formula  system  method  remark  E$_{ads}$ before reaction (negative = bound) [eV]  reaction energy from separated reactants to separated products [eV]  energy of reaction ΔE$_r$ at the most favourable site studied (reactants and products both separated) [eV]  relative energy of the adsorbed product state before desorption (separated reactants = 0) [eV]  ΔE for desorption of the volatile product [eV]
α-cristobalite SiO$_2$(101) slab with 4.9 single Si–OH groups per square nanometer of surface  reaction O-W(NtBu)2(NMe2)* + H2 → O-WH(NtBu)2* + HNMe2 (co-reactant's ligand exchange; following O-H* + W(NtBu)2(NMe2)2 → O-W(NtBu)2(NMe2)* + HNMe2; the grafted W is bonded to one O of the surface), in-plane supercell area of 1.63 nm²  HSE06-D3(BJ)//r2SCAN+rVV10  not checked against measurements  -0.11  0.81  0.77  -0.39  1.19